DFT results

Random substitution of ruthenium by tin in hexagonal Ru (space group P6$_3$/mmc, hexagonal) (6.2 per 100 lattice sites) was studied in DFT-PBEsol, where its typical nearest-neighbour Sn–Sn separation equals 3.61 Å, its typical separation of Sn from its nearest Ru neighbour equals 2.67 Å and its typical nearest-neighbour Ru–Ru separation equals 2.59 Å.